First-principles data

| formula | symmetry | theory | result |
|---|---|---|---|
| TaVSe5 | Pm, monoclinic | DFT (PBEsol) | ΔH_f -0.32 eV per atom |
| PbAl2HfO6 | Imm2, orthorhombic | DFT (PBE) | cell parameter a 5.452 angstrom; cell length b 7.538 angstrom; unit cell dimension c 5.295 angstrom; density 8.175 g/cm3; ⟨d_NN⟩ 1.984 angstrom |